DFT results

| Crystal | Theory | Remark | ε(0) |
|---|---|---|---|
| non-crystalline (Bi$_2$O$_3$)$_{0.389}$(SiO$_2$)$_{0.542}$(ZrO$_2$)$_{0.069}$ | r²SCAN | a learned potential made the glass | 18.092 |
| non-crystalline Sb$_{16}$Te$_5$Se$_{49}$S$_{30}$ (at.%) | r²SCAN | - | 11.897 |